Calculated properties

At the r2SCAN level, Be at the Ga position paired with Be at the Ga position (Be_Ga–Be_Ga) in GaN (charge -1, Cs symmetry, local vibrational mode: the 4th highest of 9, in a phonon gap) shows a modal KE fraction on the defect Be with the larger d_min(Be–N) of 0.41, a modal KE fraction (N neighbour, 1.77 Å from defect Be) of 0.26, a modal KE fraction (N neighbour, 1.84 Å from defect Be) of 0.05, a modal KE fraction (N neighbour, 1.80 Å from defect Be) of 0.04, a modal KE fraction (N neighbour, 1.81 Å from defect Be) of 0.04 and an inclination of the vibrational motion to the crystallographic c direction for the defect beryllium whose closest nitrogen is farther away of 36 degrees.
At the r2SCAN level, Na at the Cd position paired with H at an interstitial site (Na_Cd–H_i) in CdTe (charge 0, C3v symmetry, local vibrational mode: the 4th highest of 4, mostly of atoms other than the defect's H and Na, 2-fold degenerate) (remark: may lie within the host's longitudinal optical band) shows a squared amplitude of the normalized mass-weighted eigenvector on a Cd atom 3.23 Å from the defect Na, largest of 3 such values of 0.09, a 2nd highest kinetic energy distribution (KED) fraction among the 3 cadmium atoms 3.23 Å from the defect's sodium of 0.09, a kinetic energy fraction of the mode localised on the 3rd largest contributor of the 3 Cd neighbours at 3.23 Å from the defect Na of 0.08, a squared amplitude of the normalized mass-weighted eigenvector on a Te atom 3.00 Å from the defect Na, largest of 3 such values of 0.08, a 2nd highest kinetic energy distribution (KED) fraction among the 3 tellurium atoms 3.00 Å from the defect's sodium of 0.08 and a kinetic energy fraction of the mode localised on the 3rd largest contributor of the 3 Te neighbours at 3.00 Å from the defect Na of 0.08.
According to r2SCAN, a Si antisite on the C site paired with N at an interstitial site (Si_C–N_i) in 4H-SiC (4H polytype, charge +1, C1 symmetry, local vibrational mode: the highest of 5) has a KE(defect N)/KE(mode) of 0.79, a higher of the kinetic energy distribution (KED) fractions for the 2 silicon atoms 1.69 Å from the defect's nitrogen of 0.06, a KE(defect Si)/KE(mode) of 0.05, a fraction of the mode's kinetic energy on a Si atom 1.69 Å from the defect's N atom (smaller fraction of 2 such atoms) of 0.04 and a vibration angle of the defect's N atom with respect to the c-axis of 81 degrees.
At the r2SCAN level, Ga at the Al position paired with interstitial N (Ga_Al–N_i) in AlN (charge -3, C1 but nearly Cs symmetry, local vibrational mode: the only one found about its light atoms, mainly a stretch of Al-N) shows a fraction of the mode's kinetic energy on a nearby N atom (largest contribution among 3 such atoms) of 0.27, a KE(defect N)/KE(mode) of 0.26, a fraction of the mode's kinetic energy on a nearby N atom (2nd largest contribution among 3 such atoms) of 0.25, a modal KE fraction (Al neighbour, 1.79 Å from defect N) of 0.05, a normalised kinetic energy distribution (KED) weight of the N atom contributing 3rd most to the mode out of 3 nearby of 0.03 and a vibration angle of the defect's N atom with respect to the c-axis of 44 degrees.
At the r2SCAN level, Zr on La's site next to interstitial H in hexagonal La2O3 in P-3m1 (charge 0, C1 but nearly Cs symmetry, local vibrational mode: the 5th highest of 5, mostly of atoms other than the defect's H) (remark: the structure may be metastable in r2SCAN; may lie within the host's longitudinal optical band) shows a fraction of the mode's kinetic energy on a nearby O atom (2nd largest contribution among 3 such atoms) of 0.06, a modal KE fraction (O neighbour, 2.69 Å from defect H) of 0.04 and a normalised kinetic energy distribution (KED) weight of the O atom contributing 3rd most to the mode out of 3 nearby of 0.03.
According to r2SCAN, Al at the Y position paired with Ge at the Y position (Al_Y–Ge_Y) in bixbyite Y2O3 (charge +1, C1 symmetry, local vibrational mode: the only one found about its light atoms, mostly of atoms other than the defect's Al) (remark: may lie within the host's longitudinal optical band) has a modal KE fraction (O neighbour, 1.99 Å from defect Al) of 0.03 and a KE(defect Al)/KE(mode) of 0.03.
At the r2SCAN level, N at the O position paired with N at the O position (N_O–N_O) in cubic Sc2O3 in Ia-3 (charge +3, C1 symmetry, local vibrational mode: the only one, mainly a stretch of N-N) shows a fraction of the mode's kinetic energy on the other of the two defect N atoms of 0.50, a kinetic energy distribution (KED) fraction for one of the two N atoms in the defect of 0.50 and a vibration angle from a ⟨110⟩ direction for the other defect N atom of 15 degrees.
According to r2SCAN, Nb on W's site next to interstitial H in 2H-WSe2 in P63/mmc (2H polytype, at the measured lattice, charge 0, C2v symmetry, local vibrational mode: the 4th highest of 4, mostly of atoms other than the defect's H) (remark: may lie within the host's longitudinal optical band) has a kinetic energy distribution (KED) fraction for one niobium atom 1.97 Å from the defect's hydrogen of 0.45, a fraction of the mode's kinetic energy on a nearby Se atom (larger contribution of 2 such atoms) of 0.07 and a fraction of the mode's kinetic energy on a nearby Se atom (smaller contribution of 2 such atoms) of 0.06.
According to r2SCAN, Be at the Ga position paired with an O monovacancy (Be_Ga–V_O) in beta-Ga2O3 in C2/m (charge +1, at a 4-fold site of Ga and a 3-fold site of O, Cs symmetry, local vibrational mode: the 2nd highest of 2) has a KE(defect Be)/KE(mode) of 0.65, a modal KE fraction (O neighbour, 1.58 Å from defect Be) of 0.12, a fraction of the mode's kinetic energy on an O atom 1.56 Å from the defect's Be (larger fraction of 2 such atoms) of 0.07 and a kinetic energy distribution (KED) fraction for the more weakly contributing of 2 O atoms located 1.56 Å from the defect Be of 0.06.
According to r2SCAN, Mo at the In position paired with Si at the In position (Mo_In–Si_In) in bixbyite In2O3 in Ia-3 (charge +2, C1 symmetry, local vibrational mode: the 4th highest of 4 found about its light atoms) has a fraction of the mode's kinetic energy on an O atom 1.70 Å from the defect's Si (larger fraction of 2 such atoms) of 0.32, a kinetic energy distribution (KED) fraction for the more weakly contributing of 2 O atoms located 1.70 Å from the defect Si of 0.25, a KE(defect Si)/KE(mode) of 0.20, a modal KE fraction (O neighbour, 1.68 Å from defect Si) of 0.06 and an angle between ⟨100⟩ and the displacement of the defect Si atom of 16 degrees.
According to r2SCAN, Mg at the Ga position paired with H at an interstitial site (Mg_Ga–H_i) in GaP (charge 0, Cs symmetry, local vibrational mode: the 2nd highest of 6, a bend or wag of H across its bond to P) (remark: the cell may be too small; less sure, as it changed much with one k-point) has a KE(defect H)/KE(mode) of 0.81, a kinetic energy distribution (KED) fraction for one phosphorus atom 1.41 Å from the defect's hydrogen of 0.12, a KE(defect Mg)/KE(mode) of 0.05 and an angle between ⟨100⟩ and the displacement of the defect H atom of 23 degrees.
At the r2SCAN level, Si at the Al position paired with Si at the Al position (Si_Al–Si_Al) in AlAs (charge 0, Cs symmetry, local vibrational mode: the 4th highest of 6 found about its light atoms, mostly of atoms other than the defect's Si and Si, in a phonon gap) (remark: the defect has a further local mode, which wasn't calculated) shows a modal KE fraction (Al neighbour, 2.98 Å from defect Si) of 0.31, a modal KE fraction (Al neighbour, 2.96 Å from defect Si) of 0.30, a fraction of the mode's kinetic energy on a nearby As atom (larger contribution of 2 such atoms) of 0.09, a fraction of the mode's kinetic energy on a nearby As atom (smaller contribution of 2 such atoms) of 0.09 and a modal KE fraction on the defect Si with the larger d_min(Si–As) of 0.02.
According to r2SCAN, a vacancy of In next to interstitial H in CuAu-I ordered InGaAs2 in P-4m2 (In and Ga in alternate (001) planes (the real alloy is mostly random), charge -2, Cs symmetry, local vibrational mode: the highest of 3, mainly a stretch of As-H) has a KE(defect H)/KE(mode) of 0.99 and a vibration angle of the defect's H atom with respect to the c-axis of 57 degrees.
At the r2SCAN level, C at the P position paired with a P antisite on the In site (C_P–P_In) in InP (charge -1, C3v symmetry, local vibrational mode: the 5th highest of 6, in a phonon gap) shows a KE(defect P)/KE(mode) of 0.31, a weight in the mode's kinetic energy distribution (KED) of a single P at 2.69 Å from the defect P, highest of 3 such atoms of 0.10, a KE(defect C)/KE(mode) of 0.09, a fraction of the mode's kinetic energy on one P atom 2.69 Å from the defect P (2nd largest among 3 such atoms) of 0.09, a mode kinetic energy fraction on the 3rd largest contributor of the 3 P neighbours 2.69 Å from the defect's P of 0.09 and a kinetic energy distribution (KED) fraction for the most strongly contributing of 3 In atoms located 2.34 Å from the defect C of 0.04.
At the r2SCAN level, Mg at the Ga position paired with H at an interstitial site (Mg_Ga–H_i) in GaAs (charge 0, Cs symmetry, local vibrational mode: the 2nd highest of 5) (remark: the cell may be too small; less sure, as it changed much with one k-point) shows a KE(defect H)/KE(mode) of 0.90, a KE(defect Mg)/KE(mode) of 0.06, a modal KE fraction (As neighbour, 1.51 Å from defect H) of 0.03 and an angle between ⟨100⟩ and the displacement of the defect H atom of 24 degrees.
At the r2SCAN level, an As antisite on the B site paired with H at an interstitial site (As_B–H_i) in cubic BAs in F-43m (charge -1, C3v symmetry, local vibrational mode: the 2nd highest of 2, a bend or wag of H across its bond to As, 2-fold degenerate) shows a KE(defect H)/KE(mode) of 0.99.
According to r2SCAN, Be at the Zr position (Be_Zr) in baddeleyite (ZrO2) (charge -2, C1 symmetry, local vibrational mode: the highest of 2) has a KE(defect Be)/KE(mode) of 0.71, a modal KE fraction (O neighbour, 1.53 Å from defect Be) of 0.18 and a modal KE fraction (O neighbour, 1.55 Å from defect Be) of 0.06.
According to r2SCAN, O at the S position paired with Ti at the Mo position (O_S–Ti_Mo) in molybdenite (MoS2) in P6_3/mmc (2H polytype, at the measured lattice, charge -1, Cs symmetry, local vibrational mode: the 2nd highest of 3) (remark: may lie within the host's longitudinal optical band) has a KE(defect O)/KE(mode) of 0.86, a higher of the kinetic energy distribution (KED) fractions for the 2 molybdenum atoms 2.05 Å from the defect's oxygen of 0.04, a fraction of the mode's kinetic energy on a Mo atom 2.05 Å from the defect's O atom (smaller fraction of 2 such atoms) of 0.04, a kinetic energy distribution (KED) fraction for one titanium atom 2.00 Å from the defect's oxygen of 0.02 and a vibration angle of the defect's O atom with respect to the c-axis of 90 degrees.